Computed values

1. triclinic V3CoO8 [#1]: r2SCAN+U shifted to the HSE06 gap computed E_onset − Eg 0.09 eV, direct absorption edge (α = 10 μm⁻¹) 2.59 eV, optical absorption coefficient for vertical transitions at a wavelength of 589 nm 0.00 per μm, theoretical maximum power conversion efficiency of a 0.5 μm thick solar cell from direct absorption 13.7 %
2. monoclinic CaYbCN2I2 [#8]: r2SCAN shifted to the HSE06 gap with spin–orbit coupling computed E_onset − Eg 0.04 eV, direct absorption edge (α = 10 μm⁻¹) 2.86 eV, optical absorption coefficient for vertical transitions at a wavelength of 589 nm 0.00 per μm, theoretical maximum power conversion efficiency of a 0.5 μm thick solar cell from direct absorption 9.6 %
3. tetragonal Au2CdBr4 [#121]: r2SCAN+rVV10 shifted to the HSE06 gap computed E_onset − Eg 0.02 eV, direct absorption edge (α = 10 μm⁻¹) 3.49 eV, optical absorption coefficient for vertical transitions at a wavelength of 589 nm 4.7 per μm, theoretical maximum power conversion efficiency of a 0.5 μm thick solar cell from direct absorption 28.3 %
4. monoclinic SnLa2Se4 [#12]: r2SCAN+rVV10 shifted to the HSE06 gap computed E_onset − Eg 0.32 eV, direct absorption edge (α = 10 μm⁻¹) 2.24 eV, optical absorption coefficient for vertical transitions at a wavelength of 589 nm 4.8 per μm, theoretical maximum power conversion efficiency of a 0.5 μm thick solar cell from direct absorption 21.0 %
5. beta-manganese dioxide [#136]: r2SCAN+U shifted to the HSE06 gap computed E_onset − Eg 0.55 eV, direct absorption edge (α = 10 μm⁻¹) 2.47 eV, optical absorption coefficient for vertical transitions at a wavelength of 589 nm 0.23 per μm, theoretical maximum power conversion efficiency of a 0.5 μm thick solar cell from direct absorption 13.7 %
6. Ge2TeI2 [R-3m]: r2SCAN+rVV10 shifted to the HSE06 gap computed E_onset − Eg 0.01 eV, direct absorption edge (α = 10 μm⁻¹) 1.85 eV, optical absorption coefficient for vertical transitions at a wavelength of 589 nm 13 per μm, theoretical maximum power conversion efficiency of a 0.5 μm thick solar cell from direct absorption 29.6 %
7. triclinic C17H14CuN3S [#2]: r2SCAN+rVV10 shifted to the HSE06 gap computed E_onset − Eg 0.01 eV, direct absorption edge (α = 10 μm⁻¹) 3.84 eV, optical absorption coefficient for vertical transitions at a wavelength of 589 nm 0.00 per μm, theoretical maximum power conversion efficiency of a 0.5 μm thick solar cell from direct absorption 18.5 %
8. CsPbBiI6 [P312]: r2SCAN shifted to the HSE06 gap with spin–orbit coupling computed E_onset − Eg 0.13 eV, direct absorption edge (α = 10 μm⁻¹) 2.57 eV, optical absorption coefficient for vertical transitions at a wavelength of 589 nm 0.00 per μm, theoretical maximum power conversion efficiency of a 0.5 μm thick solar cell from direct absorption 14.9 %
9. monoclinic SnCsI2Cl [#8]: r2SCAN+rVV10 shifted to the HSE06 gap computed E_onset − Eg 0.04 eV, direct absorption edge (α = 10 μm⁻¹) 1.71 eV, optical absorption coefficient for vertical transitions at a wavelength of 589 nm 22 per μm, theoretical maximum power conversion efficiency of a 0.5 μm thick solar cell from direct absorption 22.6 %
10. K5CuSb2 [R-3m]: r2SCAN+rVV10 shifted to the HSE06 gap computed E_onset − Eg 0.50 eV, direct absorption edge (α = 10 μm⁻¹) 2.29 eV, optical absorption coefficient for vertical transitions at a wavelength of 589 nm 1.5 per μm, theoretical maximum power conversion efficiency of a 0.5 μm thick solar cell from direct absorption 17.6 %
11. orthorhombic EuK4P2S8 [#72]: r2SCAN+rVV10 shifted to the HSE06 gap computed E_onset − Eg 0.02 eV, direct absorption edge (α = 10 μm⁻¹) 5.36 eV, optical absorption coefficient for vertical transitions at a wavelength of 589 nm 0.00 per μm, theoretical maximum power conversion efficiency of a 0.5 μm thick solar cell from direct absorption 8.8 %
12. RuSbO4 [P2/c]: r2SCAN shifted to the HSE06 gap computed E_onset − Eg 0.23 eV, direct absorption edge (α = 10 μm⁻¹) 2.32 eV, optical absorption coefficient for vertical transitions at a wavelength of 589 nm 6.4 per μm, theoretical maximum power conversion efficiency of a 0.5 μm thick solar cell from direct absorption 20.4 %